Compound, Case, Functional, Remark, +6/+4 trap level above the valence band edge of amorphous In2O3 [eV]
defect complex of N_O and F near the interface of amorphous HfO2 on amorphous In2O3, "within non-crystalline In2O3, 5.5 Å from interface no. 1", HISS, one site in one model; the glass itself may hold the carrier; includes a wider rearrangement of the stack; an unsure charge correction; its depth differs with its charge; the same calculation in HSE06 missed its lab check, 2.37